Computed values

formula, symmetry, case, theory, remark, result, lab value
Pt7Al, Fm-3m, on the lattice of Hg7Al, SG4, -, electronic DOS in a window of about ±0.2 eV centered on the Fermi energy 1.885 states/eV per atom, -
OsN₃O₃Br, "P6₃mc, no. 186", -, PET-MAD-S 1.6+D3(BJ) (machine-learned potential), without LO-TO splitting, maximum zone-center phonon frequency (no LO-TO splitting) 1880 1/cm, -
HgI, "I4/mmm, no. 139", (001) in-plane biaxial strain of -3%, HSE06+D3, -, lattice parameter a 4.896 Å; lattice parameter c 11.76 Å; calculated density 7.715 g/cm3; average nearest-neighbour interatomic distance 2.693 Å; shortest center-to-vertex distance in the Hg coordination polyhedron 2.628 Å; longest Hg–X distance (X = first-shell neighbor) 2.757 Å, "unstrained HgI (tetragonal, I4/mmm): a = 4.92, c = 11.61 Å, density 7.7 g/cm³ (X-ray density)"
ZrNb₂C₂, "Immm, no. 71", -, r2SCAN+SOC, -, electronic DOS in a window of about ±0.2 eV centered on the Fermi energy 0.297 states/eV per atom, -